Formula  Symmetry  Case  Method  Result
Cu2Zn3Ga3  R32  -  r2SCAN  formation energy per atom 0.02 eV/atom
LuHBrI  P-3m1  P-3m1 order with 25% unlike pairs  HSE06+D3  calculated density 6.630 g/cm3; average nearest-neighbour interatomic distance 2.586 Å; length of lattice vector a 3.832 Å; length of lattice vector c 30.16 Å
copper(I) dicyanamide  No. 63  -  r2SCAN+D3(BJ)  longest Cu bond length in the first coordination shell 1.797 Å
SrFeRhAs2  No. 22  I-4m2 atomic arrangement  r2SCAN-L  electronic density of states near the Fermi level (within about 0.4 eV) 0.521 states/eV per atom